At the LAK on r2SCAN geometries level, an O atom (bonded to 2 In and 2 Ga; 3.98 Å from the defect) at interstitial H (charge -1; as H on metal; nearest metals Ga at 1.6 Å, In at 2.1 Å, In at 2.7 Å, Zn at 3.3 Å and In at 3.4 Å) in amorphous InGaZnO4 (remark: such values missed their lab check; a learned potential made the glass; usually not the lowest form at this charge) shows a C_Q(¹⁷O) of 2.29 MHz.